First-principles data

Crystal & Symmetry & Case & Method & Remark & Result \\
\hline
reaction NiCp(NO)* → Ni(NO)* + (Cp)* on Ni-terminated δ-Ni2Si(100) (axes b < a < c) precovered with 7.6 H per nm² & - & surface cell area 1.05 nm² & harmonic transition-state theory on r2SCAN+rVV10//rev-vdW-DF2 & the same calculation in rev-vdW-DF2 missed its lab check on clean surfaces' barriers; the barrier may be too high, as the path starts above the reactants' lowest state; the layer rearranges into a higher form than its reference, and a lower one may exist; may be too fast, as any rise to the separated fragments isn't counted & log10 of the unblocked reaction probability per gas-surface encounter at 300 °C (no blocking by the layer) 0.0 \\
rutile SnO$_{2}$ & P4$_{2}$/mnm & Mo incorporated on the Sn sublattice, spin state with total moment 1 μB for defect charge +1 and 2 μB for defect charge 0 & HSE & such values missed their lab check & free-to-bound emission linewidth at 0 K (hole capture in charge state 0) 0.56 eV \\
S on Si's site with added H near the interface of SiO2 on Si0.75Ge0.25(001) strained to Si & - & 3.9 Å into the Si0.75Ge0.25 from interface 1 & HSE & one site in one model; shallow levels aren't counted & most stable defect charge state with the Fermi energy at the valence-band maximum of Si$_{0.75}$Ge$_{0.25}$ 1 e; favored charge state under n-type-limit conditions, E$_{F}$ = E$_{C}$ of Si$_{0.75}$Ge$_{0.25}$ 0.00 e \\
zinc-blende GaAs & - & N incorporated on the As sublattice complexed with Be incorporated on the Ga sublattice, q = -1 & r²SCAN & such values missed their lab check; one k-point can split like atoms by about 0.3 eV & initial-state As 3d BE shift vs. the perfect crystal (avg. of 3 atoms, 3.0 Å from defect center) -0.51 eV; initial-state As 3d BE shift vs. the perfect crystal (avg. of 6 atoms, 4.0 Å from defect center) -0.22 eV; initial-state As 3d BE shift vs. the perfect crystal (avg. of 2 atoms, 4.7 Å from defect center) -0.17 eV \\
gas-phase reaction TiH(CH$_{3}$)Cl$_{2}$ + H$_{2}$ → TiH$_{2}$(CH$_{3}$)Cl + HCl & - & - & CCSD(T)//ωB97X-D3(BJ) & the same calculation in ωB97M-V missed its lab check on transition metals' reaction enthalpies & heat of reaction ΔH at 298 K 200.7 kJ/mol \\
(100) silicon with a 2×1 dimer reconstruction and every dimer atom singly H-terminated & - & etch step (*Si)SiBr3 → *SiBr + SiBr2(g) (SiBr2 leaving; once the site has reacted with 2 HBr), 1.18 nm² surface cell & HSE06-D3(BJ)//r2SCAN+rVV10 with a CCSD(T) cluster correction & r2SCAN+rVV10 missed its lab check on barriers; may include the relief of strain in an etched pit; the saddle may be that of another motion & backward activation energy E$_{a}$,b (adsorbed products as reference) 0.27 eV \\
HfO$_{2}$ (polar orthorhombic Pca2₁) doped with Sr on 6.25% of the cation sublattice and charge-balanced by vacancies on 3.12% of O sites & - & film constrained in plane to the (111) net of the polar phase, biaxially strained by +2%, own lowest-energy orientation, alloy modeled by one Hf$_{30}$Sr$_{2}$O$_{62}$ SQS & r2SCAN+rVV10 & not checked against measurements; the best-oriented polar phase is strongly distorted & pseudocubic lattice parameter, shortest axis 5.067 Å; intermediate pseudocubic lattice constant 5.135 Å; length of the longest pseudocubic cell edge 5.255 Å \\
a-In–Ga–Zn–O with cation ratio In:Ga:Zn = 1:2:1 & - & O atom (bonded to 1 In, 1 Ga and 1 Zn; 3.59 Å from the defect) at an O vacancy (charge +2; the missing O was bonded to 1 In, 1 Ga and 1 Zn; nearest metals In at 2.1 Å, Zn at 2.3 Å, Ga at 2.6 Å, Ga at 3.7 Å and Ga at 3.9 Å) & r²SCAN & not checked against measurements; a learned potential made the glass; without the cell's charged background, about 0.2 eV higher per unit of positive charge; with the core hole its sign may differ & initial-state contribution to the O 1s binding energy shift from the average over O atoms in the defect-free film -0.20 eV; O 1s binding energy shift without final-state effects, relative to the same atom in the absence of the defect 0.12 eV \\
SiCl$_{3}$I on the Si/Ti-terminated (0001) surface of Ti$_{5}$Si$_{3}$ & - & - & RPBE//rev-vdW-DF2 & the same calculation in rev-vdW-DF2 missed its lab check on binding energies; the program warned about an electronic state & ΔG of adsorption at 200 °C and a pressure of 10 Pa, harmonic adsorbate model 0.19 eV; ΔG of adsorption at 300 °C and a pressure of 10 Pa, harmonic adsorbate model 0.45 eV; ΔG of adsorption at 400 °C and a pressure of 10 Pa, harmonic adsorbate model 0.71 eV \\
gaseous Zn4(C5H9O)4(Et)4 in the saturated vapor over solid Zn4(C5H9O)4(Et)4 (C5H9O has SMILES [O-]CC1CCC1) & - & molecular crystal, sp. gr. I41/a, Z(primitive) = 2 & r2SCAN+rVV10//rev-vdW-DF2 & the same calculation in rev-vdW-DF2 missed its lab check on differences between like compounds; melting and decomposition are ignored & mol. frac. at temp. where VP is 1 Torr 0.99 \\
Al-terminated Ni$_{2}$Al$_{3}$(10$\bar{1}$1) with an adlayer of CH$_{3}$CH(CH$_{2}$)CH$_{3}$ & - & surface cell area 1.21 nm² & optB88-vdW//rev-vdW-DF2 & not checked against measurements & integral formation energy per adsorbate at 0.8 nm⁻², CH$_{4}$(g)/H$_{2}$(g) references 1.47 eV; integral formation energy per adsorbate at 1.7 nm⁻², CH$_{4}$(g)/H$_{2}$(g) references 1.43 eV; integral formation energy per adsorbate at 2.5 nm⁻², CH$_{4}$(g)/H$_{2}$(g) references 1.45 eV; integral formation energy per adsorbate at 3.3 nm⁻², CH$_{4}$(g)/H$_{2}$(g) references 1.46 eV; integral formation energy per adsorbate at 4.1 nm⁻², CH$_{4}$(g)/H$_{2}$(g) references 1.54 eV; integral formation energy per adsorbate at 5.0 nm⁻², CH$_{4}$(g)/H$_{2}$(g) references 1.86 eV \\
gaseous LaHCl2 & - & name: dichlorohydridolanthanum & G0W0@ωB97X-D3(BJ)//ωB97X-D3(BJ) & not checked against measurements & binding energy of the occupied level numbered 1 from the HOMO, degenerate sets counted once 9.6 eV; binding energy of the occupied level numbered 2 from the HOMO, degenerate sets counted once 11.4 eV; binding energy of the occupied level numbered 3 from the HOMO, degenerate sets counted once 11.6 eV; binding energy of the occupied level numbered 4 from the HOMO, degenerate sets counted once 11.8 eV; binding energy of the occupied level numbered 5 from the HOMO, degenerate sets counted once 12.2 eV; binding energy of the occupied level numbered 6 from the HOMO, degenerate sets counted once 23.1 eV \\